First-principles data

Compound	Symmetry	System	Functional	Remark	Result	expt.
monoclinic W2Mo3S6Se4	Cm	point defect V_{Mo}^{0} (site 1 of 3), 30 atoms/cell	HISS	doubtful	calculated largest gap near E_F 0.461 eV	-
monoclinic Ti2VO5	C2/c	point defect Vac_{O}^{0} (next to 3 Ti and 1 V), 32 atoms/cell	HSE06 hybrid DFT	-	calculated largest gap near E_F 0.503 eV; calculated HOMO-LUMO gap 0.503 eV; total magnetization of the cell 12 μB; highest spin moment of any atom 2.442 μB	-
tetragonal BaZrO3	I4/mcm	point defect Sn_{Zr}, 1 of 8 replaced	DFT (PBEsol)	-	calculated largest gap near E_F 3.453 eV; calculated HOMO-LUMO gap 3.453 eV	undoped BaZrO3 (cubic perovskite, Pm-3m): band gap 5.3 eV
orthorhombic In3Al3B2N8	Cmm2	point defect V_{Al}^{0} (site 2 of 2), 32 atoms/cell	M06-2X	doubtful: the moment doesn't fit the electron count, so bands are partly filled on this k-mesh	calculated largest gap near E_F 0.620 eV; calculated HOMO-LUMO gap 0.000 eV; total magnetization of the cell 2 μB; highest spin moment of any atom 0.507 μB	-
monoclinic Ba2LaNbO6	C2/m	point defect Ca_{Ba}, 1 of 6 replaced	DSH	-	calculated largest gap near E_F 5.829 eV; calculated HOMO-LUMO gap 5.829 eV	-
monoclinic TlInTiF6	Cm	point defect V_{F}^{0} (site 3 of 4), 36 atoms/cell	r²SCAN+rVV10	-	calculated largest gap near E_F 2.482 eV; calculated HOMO-LUMO gap 0.021 eV	-
Cs2TeO3	P3	Sb substituting for Te, 1 in 6	DD-r²SCANH	doubtful	calculated largest gap near E_F 3.790 eV	-
triclinic K2Cu3Ge5O14	P-1	point defect Ga_{Ge} (site 3 of 3), 1 of 5 replaced	HSEsol	doubtful	calculated largest gap near E_F 1.627 eV	-
langasite-type Ba3Ga3Si2NbO14	-	point defect Sb_{Si}, 1 of 4 replaced	r²SCAN+rVV10	-	calculated largest gap near E_F 2.700 eV; calculated HOMO-LUMO gap 0.718 eV	-
monoclinic Mg2Sc3GaO8	Cm	point defect N_{O} (site 5 of 8), 1 of 16 replaced	MS1	-	calculated largest gap near E_F 1.910 eV; calculated HOMO-LUMO gap 1.446 eV	-
orthorhombic SiS2	-	point defect Pb_{Si}, Pb doping level: 10%	rev-vdW-DF2	doubtful	calculated largest gap near E_F 1.583 eV	-
tetragonal KCuC2	P42/mmc	-	HSE06 hybrid DFT	-	calculated largest gap near E_F 3.131 eV; calculated HOMO-LUMO gap 3.131 eV	-